Simulation summary

compound, space group, case, functional, remark, result
RuAl (CsCl structure) Σ3 (112)[1-10] STGB containing interstitial B, -, 4.59 solute atoms/nm², LAK + Landauer transport, the same calculation in r2SCAN missed its lab check on pure metals' clean boundaries; may not be converged, excess specific resistance relative to the clean boundary 0.871 fΩ m²; areal resistance 1.57 fΩ m²; average electron reflection coefficient 68.1 %; areal Landauer conductance 0.4346 ×10¹⁵ S/m²
InAl7N8, Cm, "Ni on In's site, an ordered alloy", DFT (r2SCAN), -, Bader charge on Ni for defect charge state q = +2 1.20 e; Bader charge on Ni for defect charge state q = +1 1.19 e; Bader charge on Ni for defect charge state q = 0 1.18 e; Bader charge on Ni for defect charge state q = -1 1.01 e
surface decomposition of CH3O* to HCHO* + H* on the Si termination of NbSi2(10-12), -, -, optB88-vdW//rev-vdW-DF2, the same calculation in rev-vdW-DF2 missed its lab check, activation energy (Ea) relative to the adsorbed reactant state 1.63 eV
amorphous Si3N4 surface with 4.3 NH2 nm⁻² and 4.3 NH nm⁻², -, "reaction PH2(tBu) → C4H10P* + H* (by P-H scission, with the H going to the surface's N, opening one of the surface's Si-N bonds; PH2(tBu) = (tert-butyl)phosphine), cell footprint 1.16 nm²", r2SCAN+rVV10, this method missed its lab check on barriers; its edge-sharing tetrahedra may be unusually reactive; one patch of a glass that a learned potential made; the slab has a lower form, barrier height measured from the adsorbed state 1.74 eV; ΔE‡ relative to the separated reactants 1.21 eV
parallel bilayer of PtS2 on HfS2 in AbC CaB stacking, -, "site letters run upward, cations lowercase and anions uppercase, layers constrained to equal in-plane lattice constants", HSE06-D3(BJ) on r2SCAN+rVV10 geometries, "not checked against measurements; sensitive to the layer spacing, which this method didn't relax", stacking energy relative to AbC AbC 143.49 meV per unit cell
the bcc Mo(110) / Sc-terminated C15 Al2Sc(111) junction, -, "listed from the bottom up, matched at 14:4 surface cells, strained by up to 1.9%, close-packed rows parallel", DFT (r2SCAN), an idealized interface, "interlayer distance, lower Mo to upper Al2Sc 2.22 angstrom; shortest Mo-Al distance between the lower Mo and the upper Al2Sc 2.61 angstrom; shortest Mo-Sc distance between the lower Mo and the upper Al2Sc 2.50 angstrom"
niobium arsenide, I41md, "unsupported 0.69-nm-thick nanosheet with (100) faces, made, [010] transport, 4 ML slab, 300 K", PBEsol + non-self-consistent spin-orbit coupling on rescaled r2SCAN geometries, not checked against measurements; a slightly lower magnetic state may exist, "G_ball/W 4.10 G₀/nm; conductance per unit cross-section in the ballistic limit 0.461 ×10¹⁵ S/m²; ratio of ballistic conductance per cross-sectional area to that of the bulk 9.94; bulk-normalized conductivity (CRTA, same τ as bulk) 5.17"
a-In–Ga–Zn–O with cation ratio In:Ga:Zn = 1:4:1, -, "Ga atom (bonded to 4 O; 2.46 Å from the defect) at interstitial H (charge -1; as a hydroxyl; nearest metals Ga at 2.4 Å, Ga at 2.4 Å, Ga at 2.5 Å, In at 2.7 Å and In at 2.9 Å)", HSE06 on r2SCAN geometries, "such values missed their lab check; a learned potential made the glass; metals trap two of the electrons, and in HSE06 such forms are almost never as stable as charge +1; includes a lasting rearrangement of the glass; the sign means little, as η is near 1", NQCC C_Q for Ga-71 15.2 MHz
gas-phase reaction Ni(dmap)2 + H2 → NiH(dmap) + Hdmap, -, dmap: 1-dimethylamino-2-propoxo, ωB97M(2)//PBE0-D3(BJ), not checked against measurements; far from the other functionals; a ground state's spin is unsure, reaction enthalpy at 298 K 215.9 kJ/mol
bare Cu(111) slab, -, "H2O adsorbed on a full inhibitor layer of methanesulfonic acid (bound by MeSO3H → CH3SO3* + ½ H2; 5.4 per nm²), surface cell area 1.48 nm², p = 10 Pa", transition-state theory on rev-vdW-DF2//r2SCAN+rVV10, r2SCAN+rVV10 missed its lab check on layers' densities and losses; includes a rearrangement of the surface, "log10 of the equilibrium fractional coverage by the intact molecule at 250 °C, ignoring reactions -10.1"
"polar o-phase ZrO2 (Pca2_1) doped with Ca on 3.12% of cation sites, with 1.56% of the O sites vacant for charge compensation and a further 1.56% vacant uncompensated", -, "fully relaxed (zero stress), one Zr31CaO62 SQS realization, single ferroelectric domain, Voigt axes 1 ∥ long lattice vector and 3 ∥ P counted from fluorite", DFT (r2SCAN), not checked against measurements, e33 piezoelectric coefficient -1.39 C/m²; e31 piezoelectric coefficient -1.35 C/m²; e32 piezoelectric coefficient -1.68 C/m²; e15 piezoelectric coefficient -0.19 C/m²; e24 piezoelectric coefficient 0.73 C/m²
Cu self-diffusion along the coincidence interface of Cu(001) with TiN(001), -, "13:9 coincidence cell, rotation angle 33.7°, TiN strained by 1.5% and 1.5%", DFT (r2SCAN), this method missed its lab check; an idealized interface, "v_Cu migration energy, [110] direction 0.47 eV; v_Cu migration energy, [-110] direction 0.47 eV; self-interstitial migration barrier along [110] (Cu) 0.66 eV; self-interstitial migration barrier along [-110] (Cu) 0.66 eV"
hydrogenated amorphous carbon (a-C:H) with 36% H (modelled as C96H54), -, one triplet O2 molecule, transition-state theory on r2SCAN+rVV10, "not checked against measurements; the glass is a bond-switching model; the search can miss sites where the gas takes an electron or reacts; may hold only below about 10^5 Pa; uncertain by an order of magnitude or more; a real film may be far more permeable; in some cells a lower path may be missing, or another electronic state may be lower, or the top is approximate, as no saddle converged", "dilute-gas permeability at 25 °C (log10 of the value in mol/(m s Pa), median of 5 cells) -37.4"
diamond-cubic germanium, -, "Au_Ge defect, net spin moment: 0 μB for charge +1, 1 μB for charge 0", DD-r2SCAN, the spin is unsure; depends on the cell's size; such values missed their lab check, "relaxation energy in charge state +1, from the equilibrium geometry of charge state 0 0.03 eV; Huang–Rhys factor on the q = +1 potential energy surface, starting from the q = 0 structure 4.1; effective vibrational quantum ħΩ at charge +1 along the generalized coordinate Q between charge states +1 and 0 7 meV; relaxation energy in charge state 0, from the equilibrium geometry of charge state +1 0.04 eV; Huang–Rhys factor on the q = 0 potential energy surface, starting from the q = +1 structure 4.8; effective vibrational quantum ħΩ at charge 0 along the generalized coordinate Q between charge states +1 and 0 8 meV"
adsorbed OH on the Hf/N-terminated (100) surface of HfN, -, 1.03 nm² of surface per periodic cell, rev-vdW-DF2, the program warned about an electronic state, Φ at 1.0 adsorbates per nm² 2.94 eV; average QTAIM (Bader) charge per adsorbate at 1.0 nm⁻² -0.68 e; Φ at 3.9 adsorbates per nm² 3.81 eV; average QTAIM (Bader) charge per adsorbate at 3.9 nm⁻² -0.64 e; Φ at 5.8 adsorbates per nm² 4.03 eV; average QTAIM (Bader) charge per adsorbate at 5.8 nm⁻² -0.63 e
reaction Mo((CH3)3CN)2(N(CH3)2)2* → Mo(CH3C(CH2)(CH3)N)((CH3)3CN)(N(CH3)2)2* + H* on Mo(110) precovered with 4.6 O per nm², -, 1.75 nm² of surface per periodic cell, harmonic transition-state theory on RPBE//rev-vdW-DF2, "may be too fast, as any rise to the separated fragments isn't counted; the reactant is unbound in this method, so this means little", log10 k_fwd (s⁻¹) at 200 °C -0.6; log10 k_fwd (s⁻¹) at 300 °C 1.7; log10 k_fwd (s⁻¹) at 400 °C 3.3
"SiH4 adsorbed on AlN(10-10) whose surface Al and N atoms each bind a single F and a single H, respectively", -, 1.08 intact molecules per nm², r2SCAN+rVV10, not checked against measurements, "energy of adsorption, negative when adsorption is favorable -0.30 eV"
surface reaction CH3N(CH)CH_ads → CH3NCH_ads + CH_ads over Ni(111), -, -, optB88-vdW//rev-vdW-DF2, not checked against measurements, ΔEr (each adsorbed species calculated separately) -0.55 eV
reaction Ru(chd)(CO)2* → Ru(chd)(CO)* + CO* on Ru(0001), -, "chd: 1,3-cyclohexadiene", r2SCAN+rVV10//rev-vdW-DF2, this method puts whole depositions too far uphill, ΔEr (each adsorbed species calculated separately) -0.19 eV
"Ti-substituted Pca2₁ ZrO2, 6.25% of cation sites", -, "stress-free, single Zr30Ti2O64 special quasirandom structure, lowest-barrier path found without constraints for polarization reversal in 32 formula units", r2SCAN+rVV10, the saddle is unconfirmed, volume per cation at the transition state 33.83 Å3; calculated bandgap (at the transition state) 3.67 eV
C, Fd-3m, Se on C's site, G0W0 from r2SCAN + r2SCAN relaxation energies, an unsure finite-size correction; the host's gap may be too narrow; not converged with the cell's size; not checked against measurements, double donor level (+/2+) above Ev 3.16 eV
amorphous SiN:H containing 20 at.% hydrogen (modeled as Si44N62H26), -, "reaction Si-N + H2O → Si-OH + H-N of one molecule with one Si-N bond, at one 1.79 Å bond picked for a low transition state and for a low product, with the attacked Si bonded to 1 H and 3 N, and the leaving N to 1 H and 2 Si at angles of 109° and 136° to the bond", r2SCAN on r2SCAN+rVV10 geometries, the same calculation in r2SCAN+rVV10 missed its lab check on reaction energies; the glass is a bond-switching model; includes a lasting rearrangement of the glass, overall reaction energy from the free gas molecule and guest-free glass to the product (negative if downhill) -1.36 eV
elementary step *H2 + *Cl → *HCl + *H on the Ni-terminated (100) surface of δ-phase Ni2Si (b < a < c setting), -, -, harmonic transition-state theory on rev-vdW-DF2, "this method missed its lab check on barriers; only an estimate, as no saddle converged", "log10 of the site-normalized forward rate constant in s⁻¹ at unit coverages, 200 °C 2.2; log10 of the site-normalized forward rate constant in s⁻¹ at unit coverages, 300 °C 4.1; log10 of the site-normalized forward rate constant in s⁻¹ at unit coverages, 400 °C 5.4; log₁₀(k_−1/s⁻¹), reverse step, per site with θ = 1 for each reacting adsorbate, T = 300 °C 12.6"
Rb3Cu8S6, C2/m, "r²SCAN geometry, b < c < a setting", DFT (PBEsol), -, resistivity-mean free path product ρλ in the constant-λ approximation (from the orientationally averaged conductivity) 50.7 ×10⁻¹⁶ Ω m²